1. orthorhombic BaPbTi2O6 (Pmm2), +3% shear strain between [001] and [010]: MACE-MPA-0 (machine-learned potential) (remark: doubtful: it relaxed to a cell whose proportions differ from the given one's by over 8%) strain-induced change in total energy 2.290 meV/atom, σ_shear 1.758 GPa
2. monoclinic HfSn3S8 (C2/m): PBE+D3(BJ) hole eff. mass (directional harmonic avg.) 0.547 m_e
3. monoclinic InGaAl2O6 (Cm), +1% uniaxial strain along [100], other dimensions held: GGA-PBE strain-induced change in total energy 0.532 meV/atom, uniaxial tensile stress (negative in compression) 1.877 GPa
4. trigonal In6PAs5 (P3m1): GGA-PBEsol C44 23.12 GPa, Poisson's ratio from the Hill-averaged bulk and shear moduli 0.301, Vickers hardness predicted by an empirical model 3.960 GPa, longitudinal wave velocity of the polycrystalline aggregate 4.110 km/s, transverse wave speed c_T in a polycrystalline solid 2.194 km/s, elastic-constant Debye temperature T_D 240.9 K
5. orthorhombic PAsO4 (Pnma), -1% biaxial strain in the (100) plane: r²SCAN+D3(BJ) strain-induced change in total energy 1.531 meV/atom, mean in-plane normal stress in the tension-positive convention -1.671 GPa
6. tetragonal Cu2Hg2N (P4/mmm): PET-OMat-S (machine-learned potential) frequency of the lowest Γ-point optical mode (negative values denote imaginary frequencies) -58.44 cm-1
7. cubic AlSb: PBE+D3(BJ) calculated band gap 1.28 eV [observed: band gap = 1.6 eV (zincblende, 0 K)]
8. hexagonal GaN (P6_3/mmc): HSE06@PBE calculated minimum direct band gap 2.810 eV [observed: GaN (P63mc): band gap = 3.39 eV (300 K)]
9. monoclinic AuCo4Al5 (Cm): GGA-PBEsol net magnetic moment μ 0.12 μB per atom
10. orthorhombic BN (Fmm2), -2% uniaxial strain along [010]: DFT-LDA m_e* 0.45 m_e
11. rhombohedral Ru4Pb3Si (R3): PET-OMat-S (machine-learned potential) cell volume per atom 18.1 Å^3/atom
12. rhombohedral CdTi2SnO6 (R3): DFT-LDA calculated minimum direct band gap 1.848 eV
13. orthorhombic InAlPAs (Pmm2), +3.6% shear strain between [100] and [010]: GGA-PBEsol mean nearest-neighbor separation 2.485 Å, shortest center-to-vertex distance in the P coordination polyhedron 2.400 Å, maximum first-shell bond length around phosphorus 2.539 Å
14. cubic perovskite YAlO3: GGA-PBEsol hole eff. mass (directional harmonic avg.) 0.736 m_e
15. cubic Ag (Fm-3m): GGA-PBE average Fermi velocity 13.91 10⁵ m/s, arithmetic mean of the Voigt and Reuss shear moduli 27.66 GPa, aggregate Young's modulus Y (VRH) 75.48 GPa, C11 112.5 GPa, C12 82.70 GPa, C44 41.84 GPa [observed: shear modulus = 29 GPa (fcc), Young's modulus = 83 GPa (bulk reference value), C11 = 119 GPa (single crystal), C12 = 93.4 GPa (A1, single crystal, 298 K, adiabatic), C44 = 46.12 GPa (single crystal, 293 K, adiabatic)]
16. cubic TaCd3 (Pm-3m): PET-OMat-S (machine-learned potential) arithmetic mean of the Voigt and Reuss shear moduli 46.44 GPa, aggregate Young's modulus Y (VRH) 120.6 GPa, C11 137.9 GPa, C12 80.27 GPa, C44 63.94 GPa, Poisson's ratio from the Hill-averaged bulk and shear moduli 0.298
17. monoclinic InGa3Al2P6 (Cm), +2.4% biaxial strain in the (100) plane: GGA-PBE cell volume per atom 22.5 Å^3/atom
18. NaCl-type LaS, +2% biaxial strain in the (001) plane: GGA-PBE calculated band gap 0.00 eV [observed: unstrained LaS (Fm-3m): band gap = 0 eV (a metal, no gap)]
19. GeSi5N8 (Pm), -1.2% biaxial strain in the (100) plane: r²SCAN cell volume per atom 10.5 Å^3/atom
20. tetragonal AgCu2I3 (I-4m2): GGA-PBEsol lattice parameter a 4.268 Å, c lattice constant 18.66 Å, crystal density 6.016 g cm⁻³, mean nearest-neighbor separation 2.610 Å
21. hexagonal Zr2Fe3Ge (P6_3/mmc), spins ferromagnetic: GGA-PBE cell volume per atom 14.8 Å^3/atom
22. monoclinic MgZnW2O8 (P2), -2.4% uniaxial strain along [001]: GGA-PBEsol hole eff. mass (directional harmonic avg.) 2.401 m_e, strain-induced change in total energy 4.374 meV/atom, uniaxial tensile stress (negative in compression) -5.119 GPa
23. trigonal InGa3Se2S2 (P3m1), +2% uniaxial strain along [11-20]: optB88-vdW calculated band gap 0.61 eV
24. rhombohedral YSc2In2N5 (R3m), +0.8% biaxial strain in the (0001) plane: PET-OMat-S (machine-learned potential) strain-induced change in total energy 1.928 meV/atom, mean in-plane normal stress in the tension-positive convention 2.988 GPa
25. tetragonal Sr2HfMnO6 (P4/mmm), at 15 GPa: GGA-PBEsol (remark: not the ground state) lattice parameter a 3.891 Å, c lattice constant 7.616 Å, crystal density 7.267 g cm⁻³, mean nearest-neighbor separation 2.040 Å, shortest center-to-vertex distance in the Mn coordination polyhedron 1.795 Å, maximum first-shell bond length around manganese 1.946 Å
26. monoclinic WTiTe4 (Cm): rev-vdW-DF2 cell volume per atom 25.8 Å^3/atom
27. monoclinic ordered In0.5Al0.5Sb (Cm): GGA-PBE hole eff. mass (directional harmonic avg.) 0.103 m_e
28. monoclinic NaFeSn2O6 (C2/c), -0.8% biaxial strain in the (001) plane: GGA-PBEsol (remark: not the ground state) cell volume per atom 13.8 Å^3/atom
29. 6H-ZnS (P63mc), started as P63mc (form 2): PBE+D3 E_form -0.88 eV/atom [observed: ZnS (phase not stated): formation enthalpy = -205.6 kJ/mol (298 K)]
30. tetragonal La2ScAlO6 (I4/m), +3% biaxial strain in the (001) plane: r²SCAN lattice parameter a 5.690 Å, c lattice constant 7.744 Å, crystal density 5.905 g cm⁻³, mean nearest-neighbor separation 2.048 Å, shortest center-to-vertex distance in the La coordination polyhedron 2.491 Å, maximum first-shell bond length around lanthanum 2.846 Å
31. TiSSe, sheet: DFT-LDA electronic density of states near the Fermi level (within about 0.2 eV) 0.259 states/eV per atom
32. ceria (CeO2) (Fm-3m), +1.5% biaxial strain in the (111) plane: GGA-PBEsol static dielectric constant κ 30.4 [observed: unstrained CeO2 (Fm-3m): static permittivity = 21.2]